Calculated properties

PET-OMat-S (machine-learned potential) predicts that CSi₅ (C2/m) has a ΔEf of 0.14 eV atom⁻¹.

rev-vdW-DF2 predicts that In2NCl (Pmn21) has a ΔEf of -0.23 eV atom⁻¹.

PW91 predicts that Na₅MnO₄ (Pmn2₁) (spins ferromagnetic) (remark: doubtful: it includes the strain energy of another functional's geometry) has a ΔEf of -1.46 eV atom⁻¹.

MACE-MPA-0 (machine-learned potential) predicts that LaEuO₃ (P3m1) has a ΔEf of -3.22 eV atom⁻¹.

DFT-PBE predicts that TaW₂MoP₄ (Cm) (remark: doubtful: it includes the strain energy of another functional's geometry) has a ΔEf of -0.59 eV atom⁻¹.

PBE+D3(BJ) gives TaMoS₄ (P6̄m2) a ΔEf of -1.08 eV atom⁻¹.

PBE+D3(BJ) predicts that Cd2AsCl (R-3m) (remark: doubtful: it includes the strain energy of another functional's geometry) has a ΔEf of -0.36 eV atom⁻¹.

DFT-PBEsol gives NbTi₃Si₄ (Pmmm) a ΔEf of -0.58 eV atom⁻¹.

DFT-r2SCAN predicts that CdGeAs₂ (cadmium germanium arsenide) (Aem2) (remark: doubtful: it includes the strain energy of another functional's geometry) has a ΔEf of -0.12 eV atom⁻¹. When CdGeAs2 (I-42d) is measured, the formation enthalpy is -64.8 kJ/mol.

optB88-vdW gives Ti4SiAl3 (Cmmm) (remark: doubtful: it includes the strain energy of another functional's geometry) a ΔEf of -0.45 eV atom⁻¹.

DFT-r2SCAN gives perovskite-type Mn4C (Pm-3m) (remark: doubtful) a ΔEf of 0.07 eV atom⁻¹.

DFT-PBE gives B3P2N (Cmc21) (remark: doubtful: it includes the strain energy of another functional's geometry) a ΔEf of -0.49 eV atom⁻¹.

DFT-PBE gives Zr6Fe7Ga16 (I4/mmm) a ΔEf of -0.35 eV atom⁻¹.

DFT-r2SCAN predicts that W₂NbCN₂ (Cm) (Cm order with 67% unlike pairs) has a ΔEf of -0.49 eV atom⁻¹.

SCAN gives CoIr₂Si₆ (I4/mmm) (remark: doubtful: it includes the strain energy of another functional's geometry) a ΔEf of -0.52 eV atom⁻¹.

vdW-DF predicts that LaAlO₃ (lanthanum aluminum oxide) (I4/mcm) has a ΔEf of -3.54 eV atom⁻¹. In experiments on LaAlO3 (perovskite, R-3c), the formation enthalpy is -1801.6 kJ/mol (298 K).

DFT-PBE predicts that Ta5TiN3 (Cm) has a ΔEf of -1.01 eV atom⁻¹.

DFT-PBEsol gives Ir2CoAl3 (C2/m) a ΔEf of -0.83 eV atom⁻¹.

PET-OMAD-S (machine-learned potential) gives LiGa₂As₂ (Cmmm) a ΔEf of -0.05 eV atom⁻¹.

DFT-r2SCAN predicts that Y₃Sc₄N₇ (C2/m) (C2/m order with 48% unlike pairs) has a ΔEf of -2.08 eV atom⁻¹.

DFT-PBE predicts that InAl₂As₃ (I4̄m2) (remark: doubtful: it includes the strain energy of another functional's geometry) has a ΔEf of -0.39 eV atom⁻¹.

DFT-r2SCAN predicts that MgZnO2 (R-3m) has a ΔEf of -2.30 eV atom⁻¹.

DFT-PBEsol predicts that NaAgO (F4̄3m) has a ΔEf of -0.49 eV atom⁻¹.

PW91 predicts that V2SeS (C2/m) (remark: doubtful: it includes the strain energy of another functional's geometry) has a ΔEf of -0.71 eV atom⁻¹.